Au5Cd (P-62m) was studied in PET-MAD-S 1.6 (machine-learned potential) (remark: without LO-TO splitting), where its top optical phonon equals 134 cm⁻¹.
KBaSb (F-43m) was studied in PBEsol+D3(BJ) (remark: without LO-TO splitting), where its top optical phonon equals 126 cm⁻¹.
Ru3RhSn8 (P422) (biaxially strained by +2% in the (100) plane) was studied in r2SCAN meta-GGA (remark: without LO-TO splitting), where its top optical phonon equals 216 cm⁻¹.
Cd5S4Se (R3m) (under 6 GPa pressure) was studied in PET-OMat-S (machine-learned potential) (remark: without LO-TO splitting), where its top optical phonon equals 319 cm⁻¹.